[r²SCAN] CuAl2-type Ta2Ni [I4/mcm], Zn substituting for Ni, 1 in 8: density of states N(E) averaged over approximately EF ± 0.4 eV = 0.837 states/eV per atom
[PBE+D3(BJ)] monoclinic ordered Ge0.5Si1.5C3 [Cm]: density of states N(E) averaged over approximately EF ± 0.4 eV = 0.169 states/eV per atom
[r²SCAN] orthorhombic Co3NiSi8 [Cmmm], neutral Co on the Si site (next to 2 Co and 2 Ni), 24-atom supercell: density of states N(E) averaged over approximately EF ± 0.4 eV = 0.323 states/eV per atom, spin polarization P close to the Fermi level = 4.37 %, net spin magnetisation per cell = 2.629 μB, maximum local spin moment = 1.871 μB
[r²SCAN] infinite-layer CaCuO2, Bi-on-Cu substitution, sublattice concentration 1/8: density of states N(E) averaged over approximately EF ± 0.4 eV = 0.160 states/eV per atom
[LDA] rhombohedral Ni4AuCuSn2 [R-3m], neutral Ni vacancy defect (next to 1 Au, 3 Cu, 6 Ni and 4 Sn), 32-atom supercell: density of states N(E) averaged over approximately EF ± 0.4 eV = 0.520 states/eV per atom
[optB88-vdW] orthorhombic ordered Hf0.25Zr0.75C [Cmmm]: density of states N(E) averaged over approximately EF ± 0.4 eV = 0.157 states/eV per atom
[PBE] silver subfluoride (Ag2F) [P-3m1]: density of states N(E) averaged over approximately EF ± 0.4 eV = 0.125 states/eV per atom
[PBE] tetragonal ordered NbZr0.5Ti0.5O4 [I4/mmm] (remark: doubtful): density of states N(E) averaged over approximately EF ± 0.4 eV = 0.599 states/eV per atom, spin polarization P close to the Fermi level = 21.92 %
[AM05] BaMg2Zn2Si3 [P-4m2], neutral Si vacancy (5-fold site), 32-atom cell: density of states N(E) averaged over approximately EF ± 0.4 eV = 0.212 states/eV per atom
[LDA] Ti3Mo3Al2C4 [P3m1], Mn substituting for Mo (site 1 of 3), 16.7% Mn: density of states N(E) averaged over approximately EF ± 0.4 eV = 0.544 states/eV per atom, net spin magnetisation per cell = 0.000 μB, maximum local spin moment = 0.001 μB
[PBE] tetragonal NiCuAl2 [P4/mmm], Pt-on-Ni substitution, 25% Pt-doped: density of states N(E) averaged over approximately EF ± 0.4 eV = 0.260 states/eV per atom
[rev-vdW-DF2] monoclinic MgHfRe2Fe2 [Pm]: density of states N(E) averaged over approximately EF ± 0.4 eV = 0.944 states/eV per atom, spin polarization P close to the Fermi level = -6.14 %, maximum local spin moment = 1.087 μB
[r²SCAN] Nb2CP MAX phase, Ta-on-Nb substitution, sublattice concentration 1/16: density of states N(E) averaged over approximately EF ± 0.4 eV = 0.328 states/eV per atom
[LDA] hexagonal TiMoN2 [P-6m2], Sb-on-Mo substitution, 25% Sb-doped: density of states N(E) averaged over approximately EF ± 0.4 eV = 0.427 states/eV per atom
[r²SCAN+rVV10] filled skutterudite LaRu4P12, Ni-on-Ru substitution, sublattice concentration 1/8: density of states N(E) averaged over approximately EF ± 0.4 eV = 0.134 states/eV per atom
[PBEsol] hexagonal Mo3VS8 [P-6m2]: density of states N(E) averaged over approximately EF ± 0.4 eV = 0.181 states/eV per atom, spin polarization P close to the Fermi level = -14.09 %, maximum local spin moment = 0.505 μB
[PBEsol] orthorhombic HfTi3CN [Amm2], neutral Ti vacancy defect (next to 1 C and 2 N), 24-atom supercell: density of states N(E) averaged over approximately EF ± 0.4 eV = 0.673 states/eV per atom
[rev-vdW-DF2] trigonal NbMoS2Se2 [P3m1]: density of states N(E) averaged over approximately EF ± 0.4 eV = 0.431 states/eV per atom
[PBEsol] cubic FeIrAl2 [Fm-3m], Zn-on-Al substitution, 25% Zn-doped: density of states N(E) averaged over approximately EF ± 0.4 eV = 0.796 states/eV per atom, spin polarization P close to the Fermi level = -61.96 %, net spin magnetisation per cell = 1.737 μB, maximum local spin moment = 0.871 μB
[r²SCAN] hexagonal ScRuP [P-62m]: density of states N(E) averaged over approximately EF ± 0.4 eV = 0.310 states/eV per atom
[PBEsol] W5Mo3 [C2/m], Re substituting for Mo (next to 4 Mo and 4 W), 11.1% Re: density of states N(E) averaged over approximately EF ± 0.4 eV = 0.564 states/eV per atom
[PBEsol] tetragonal TaMoCuAl5 [P4/mmm], Ga-on-Al substitution (next to 6 Al, 2 Cu, 2 Mo and 2 Ta), sublattice concentration 1/20: density of states N(E) averaged over approximately EF ± 0.4 eV = 0.361 states/eV per atom
[rev-vdW-DF2] rhombohedral GeSb2Te4 (GST124) [R-3m], Li-on-Ge substitution, sublattice concentration 1/4: density of states N(E) averaged over approximately EF ± 0.4 eV = 0.436 states/eV per atom
[LDA] ZrVS4 [P-6m2], Cl substituting for S (next to 3 Zr), under +1% of biaxial strain in the (0001) plane, 1 in 16: density of states N(E) averaged over approximately EF ± 0.4 eV = 0.610 states/eV per atom, spin polarization P close to the Fermi level = -8.26 %, net spin magnetisation per cell = 1.826 μB, maximum local spin moment = 0.550 μB